Simulation summary

amorphous In-Ga-Zn-O (In:Ga:Zn = 1:1:2), Zn atom (bonded to 4 O; 2.48 Å from the defect) at interstitial H (charge -1; as H on metal; nearest metals Zn at 1.8 Å, Zn at 1.8 Å, Zn at 2.5 Å, Zn at 2.7 Å and In at 3.0 Å) | LAK on r2SCAN geometries (remark: such values missed their lab check; a learned potential made the glass; usually not the lowest form at this charge) | quadrupole coupling C_Q of ⁶⁷Zn: -22.1 MHz
trimethylsilylated α-cristobalite SiO2(101) (2.4 OSiMe3/nm², 2.4 OH/nm²), N atom (in a molecule with no bond to the surface; bonded to C and Mo; one of 2 alike) of intact adsorbed Mo(NtBu)2(NMe2)2, θ = 0.61 nm⁻² | r2SCAN+rVV10 (remark: one of several forms of this termination) | bond length N-C: 1.44 Å | bond length N-Mo: 1.76 Å | height above the adsorbate-free surface's top heavy atom: 2.9 Å
zinc blende ZnSe, Nb substitutional on Zn | G0W0@r2SCAN + r2SCAN relaxation energies (remark: less sure for a partly filled d or f shell; a charge may not be stable; an unsure finite-size correction; the host's gap may be too narrow; not converged with the cell's size; not checked against measurements) | transition level above valence band (+3/+2): 0.39 eV
NH2 on Si(111) terminated by one F atom per surface Si atom, adsorbed as the whole molecule, 0.87 per square nanometre | r2SCAN+rVV10 (remark: an idealized termination) | shortest bond from adsorbate N to surface Si: 1.79 Å | largest change in N-H bond length on adsorption: -0.005 Å
HgI2 (solid), P42/nmc, layered, Z(primitive) = 2 | rev-vdW-DF2 (remark: the volume may be wrong, to judge by measurements) | density: 6.180 g/cm³ | lattice constant a: 4.417 Å | lattice constant c: 12.515 Å | lowest optical phonon wavenumber at Γ: 14 cm-1
β-Si3N4(0001) with 1.3 HF/nm² adsorbed on a surface initially bearing 6.0 F/nm² and 6.0 NH/nm², periodic surface cell, 1.50 nm² in area | rev-vdW-DF2//r2SCAN+rVV10 (remark: a rebuilt layer, which a real surface needn't reach) | shift of the vacuum level from the unmodified surface (against the potential deep in the slab): -0.23 eV
clean (110) surface of tungsten, N atom (bonded to 2 C and Si, and to W of the surface) of intact adsorbed trimethyl(pyrrolidino)silane, θ = 0.88 nm⁻² | PBEsol ΔSCF on r2SCAN+rVV10 geometries (remark: not checked against measurements) | core-level N 1s binding-energy shift (relative to N bonded to 2 C and Si in gaseous SiMe3(NC4H8), after adding the adsorbate-free surface's work function): 0.86 eV
In-Ga-O in the amorphous phase (In:Ga at. ratio 1:1), O atom (bonded to 2 In and 1 Ga; 3.08 Å from the defect) at interstitial H (charge +1; as a hydroxyl; nearest metals Ga at 2.4 Å, In at 2.6 Å, In at 2.6 Å, In at 2.7 Å and In at 2.9 Å) | HSE06 on r2SCAN geometries (remark: such values missed their lab check; a learned potential made the glass) | quadrupole coupling C_Q of ¹⁷O: 6.29 MHz
bare (001) surface of monoclinic HfO2, surface O atom (bonded to 2 Hf, and to Si of the adsorbate; 0.1 Å above the adsorbate-free surface's top heavy atom) beside reacted SiHMe3 (split into C3H9Si (on Hf and O) and H (on Hf)), θ = 0.95 nm⁻² | r2SCAN+rVV10 (remark: the surface is metastable, as it has a lower form; other products may be lower) | shortest bond length O-Hf: 2.07 Å | longest bond length O-Hf: 2.28 Å | bond length O-Si (to the adsorbate): 1.68 Å
O vacancy with extra NH, near the a-SiO2/a-InGaZnO4 interface, a-SiO2 side of interface 1, d = 0.3 Å | HISS (remark: one site in one model; the passivant doesn't stay bonded at the defect; not checked against measurements) | binding energy (positive if bound) relative to a free NH radical (charge +1 before and after): 5.42 eV
hydrogen-passivated Si0.5Ge0.5(100)-2×1 surface with a single H bonded to every dimer atom, etch step H2O2(g) → H2O (near the surface, with no covalent bond to it) + O (on a further Ge and a further Si), with the surface's Ge-Si parted (the first reaction of H2O2 near the Ge-Si dimer bond of (*Ge)(*Si)(*SiH)GeH), at a site with one Ge that starts bonded to H at 1.54, Si at 2.40, Si at 2.46 and Ge at 2.44 Å, 1.22 nm² cell | HSE06-D3(BJ)//r2SCAN+rVV10 (remark: not checked against measurements; one random arrangement of the alloy) | reaction energy (from the separated reactants to the product): -4.55 eV
gaseous Ga(OAc)3, name: tris(acetato)gallium | binary-encounter-Bethe (BEB) theory on G0W0 levels//ωB97X-D3(BJ) (remark: this method missed its lab check) | peak total electron-impact ionization cross section: 25.8 Å²